| Compound | Symmetry | Case | Theory | Result |
|---|---|---|---|---|
| Mg2Pd9Au | P4/mmm, no. 123 | neutral Au_Mg center, 24 atoms/cell | MS0 | DOS within ~0.4 eV of EF 0.878 states/eV per atom |
| NbFeGe(001) | Pnma, no. 62 | 10.5 Å thick | HSE06 | vacuum work function 4.04 eV |
| Mg8Rh2Au | C2/m | (001) surface, 6.2 Å film | GGA-PBEsol | calculated band gap 0.00 eV |
| NbW2MoB4 | Amm2, no. 38 | C_B center (site 1 of 3), 1 in every 12 substituted | GGA-PBEsol | substitutional energy 2.26 eV |